Computed values

In2PSb in R3m, (11-20) surface, 8.8 Å film / DFT (PBE) / EA 3.63 eV
intermetallic SrGa₂Al₂ in Imm2, (010) surface, 6.7 Å thin film / DFT (PBE) / density of electronic states g(E) within roughly 0.2 eV on either side of the Fermi level 0.517 states/eV per atom
SrCa2PbO in P4/mmm / PBE+D3(BJ) / incompressibility 52 GPa
Sr₂SbVO₆ in Pm / DFT (PBE) / spin polarisation near the Fermi level 69.48 % / maximum local spin moment 0.684 μ_B
intermetallic TiCo in Pm-3m / DFT (PBE) (remark: doubtful) / net spin moment 0.41 Bohr magnetons per atom
Ga₂SeS in Pmn2₁, (110) surface, 10.4 Å thin film / PET-OMat-S (machine-learned potential) / surface energy 0.40 J m-2
In₈Se₄TeS₃, atomically thin sheet / DFT (PBE) / IP 5.95 eV
lithium-intercalated graphite (LiC₆), (10-10) surface, 11.2 Å thin film / MS2 (remark: doubtful: it includes the strain energy of another functional's geometry) / surface energy 4.14 J m-2